DFT results

Sr2RhPuO6 in P21/c; r2SCAN+U; mean Bader basin volume (Sr) 16.2 Å³; mean Bader basin volume (Rh) 11.7 Å³; mean Bader basin volume (Pu) 14.4 Å³; mean Bader basin volume (O) 12.9 Å³
Ag1 Au1 Cl6 in C2/m; r2SCAN+rVV10; electron mass within layers 0.44 m_e; electron density of states mass 3.0 m_e; effective density of conduction states at 300 K 1.3e+20 per cm³; distance to the next conduction band 0.29 eV; hole mass 1.7 m_e; hole mass within layers 1.2 m_e
Cu1 Ga2 Mg2 in C2/m; DFT-r2SCAN; wavelength (dip in reflectance) 580 nm; reflectance (dip in reflectance) 56 %
Au3 Mg2 Sn1 in P4/mmm; DFT-r2SCAN; unscreened plasma energy of free electrons 6.27 eV; least unscreened plasma energy over polarisations 5.35 eV; lowest plasmon 10.71 eV; plasmonic quality −ε1/ε2 at 633 nm 1.4; sunlight absorbed by an opaque piece 21 %; daylight through a 10 nm film 18 %
As1 La2 S1 in R-3m; r2SCAN+rVV10; wavelength (dip in reflectance) 390 nm; reflectance (dip in reflectance) 24 %
YTi2Pt9 in P4/mmm; DFT-r2SCAN; field gradient Vzz (Y) 1.21 ×10²¹ V/m²; field gradient's asymmetry (Y) 0.00; field gradient Vzz (Ti) -0.56 ×10²¹ V/m²; field gradient's asymmetry (Ti) 0.00; quadrupole coupling size (Ti) 3.33 MHz; highest NQR line (Ti) 0.714 MHz
C<sub>15</sub>H<sub>9</sub>Br<sub>3</sub>N<sub>2</sub>O<sub>2</sub> in P1; r2SCAN+rVV10; electrons per atom (filled shells, C 2p) 2.6; band centre from the valence band top (filled shells, C 2p) -5.20 eV; electrons per atom (filled shells, H 1s) 0.6; band centre from the valence band top (filled shells, H 1s) -5.79 eV; electrons per atom (filled shells, O 2p) 4.7; band centre from the valence band top (filled shells, O 2p) -3.71 eV
Cr5Ga in Cmmm; DFT-r2SCAN; field gradient Vzz (Ga) 0.42 ×10²¹ V/m²; field gradient's asymmetry (Ga) 0.67; quadrupole coupling size (Ga) 1.75 MHz; highest NQR line (Ga) 0.935 MHz
Pt2 Sr1 Zr1 in P4/mmm; DFT-r2SCAN; theoretical band gap with spin-orbit coupling 0.00 eV
Fe1 Pt12 Y3 in P4/mmm; DFT-r2SCAN; mean Bader basin volume (Y) 12.1 Å³; mean Bader basin volume (Fe) 9.7 Å³; mean Bader basin volume (Pt) 18.3 Å³
As2 Bi1 La4 P1 in P2/m; r2SCAN+rVV10; elastic constant (C44) 55.1 GPa; elastic constant (C55) 54.9 GPa; elastic constant (C66) 41.2 GPa; elastic constant (C15) -18.0 GPa; elastic constant (C25) 17.9 GPa; elastic constant (C35) 0.4 GPa
Cu1 Hg1 O5 Pu1 in C2/c; r2SCAN+U; field gradient Vzz (Cu) -20.8 ×10²¹ V/m²; field gradient's asymmetry (Cu) 0.02; quadrupole coupling size (Cu) 110 MHz; highest NQR line (Cu) 55.2 MHz